Calculated properties

Formula & Case & Theory & Remark & min. Sc-Se bond length (Sc CN 6) [Å] & Longest Sc–Se bond length (6-fold coordinated Sc) [Å] & min. Cu-Se bond length (Cu CN 6) [Å] & Longest Cu–Se bond length (6-fold coordinated Cu) [Å] \\
\hline
single-layer CuScP2Se6 with the CuInP2S6 structure & transition state of coherent polarization reversal at fixed lattice & r2SCAN+rVV10 & not checked against measurements & 2.69 & 2.77 & 2.43 & 3.28 \\